{"formula": "Sr2MgIr3Sb4", "sg": "P-4m2", "xc": "r2SCAN", "λ_dip (reflectance) [nm]": 460, "reflectance at the local minimum of the reflection spectrum [%]": 26}
{"formula": "RbAg2Br6", "sg": "C2/m", "xc": "r2SCAN+rVV10", "λ_dip (reflectance) [nm]": 430, "reflectance at the local minimum of the reflection spectrum [%]": 4}
{"formula": "Ti2NbPd", "sg": "P4/mmm", "xc": "r2SCAN", "λ_dip (reflectance) [nm]": 390, "reflectance at the local minimum of the reflection spectrum [%]": 52}
{"formula": "Sc4NiRu2In", "sg": "R-3m", "xc": "r2SCAN", "λ_dip (reflectance) [nm]": 620, "reflectance at the local minimum of the reflection spectrum [%]": 40}
{"formula": "Ta4Mo3Pt", "sg": "Pmmm", "xc": "r2SCAN", "λ_dip (reflectance) [nm]": 390, "reflectance at the local minimum of the reflection spectrum [%]": 50}
{"formula": "Ti4Ni3Rh", "sg": "R-3m", "xc": "r2SCAN", "λ_dip (reflectance) [nm]": 620, "reflectance at the local minimum of the reflection spectrum [%]": 36}
{"formula": "Cu8As2P", "sg": "Immm", "xc": "r2SCAN", "λ_dip (reflectance) [nm]": 430, "reflectance at the local minimum of the reflection spectrum [%]": 41}
{"formula": "RhZnSn", "sg": "P4/nmm", "xc": "r2SCAN", "λ_dip (reflectance) [nm]": 550, "reflectance at the local minimum of the reflection spectrum [%]": 32}
{"formula": "La4RhZn3", "sg": "P4/mmm", "xc": "r2SCAN", "λ_dip (reflectance) [nm]": 610, "reflectance at the local minimum of the reflection spectrum [%]": 54}
{"formula": "Y2PtAl6Si4", "sg": "R-3m", "xc": "r2SCAN", "λ_dip (reflectance) [nm]": 460, "reflectance at the local minimum of the reflection spectrum [%]": 44}
{"formula": "Sr2CuIn3", "sg": "Fmmm", "xc": "r2SCAN", "λ_dip (reflectance) [nm]": 410, "reflectance at the local minimum of the reflection spectrum [%]": 41}
{"formula": "MgCuGa2", "sg": "Cmcm", "xc": "r2SCAN", "λ_dip (reflectance) [nm]": 720, "reflectance at the local minimum of the reflection spectrum [%]": 62}
{"formula": "TiSnSe4", "sg": "P2/m", "xc": "r2SCAN+rVV10", "λ_dip (reflectance) [nm]": 430, "reflectance at the local minimum of the reflection spectrum [%]": 26}
{"formula": "Sc2ZrIr", "sg": "Cmcm", "xc": "r2SCAN", "λ_dip (reflectance) [nm]": 390, "reflectance at the local minimum of the reflection spectrum [%]": 40}
{"formula": "Rh2FeSi", "sg": "I4/mmm", "xc": "r2SCAN", "λ_dip (reflectance) [nm]": 650, "reflectance at the local minimum of the reflection spectrum [%]": 48}
{"formula": "Sc3Pt2Zn3", "sg": "P-62m", "xc": "r2SCAN", "λ_dip (reflectance) [nm]": 620, "reflectance at the local minimum of the reflection spectrum [%]": 55}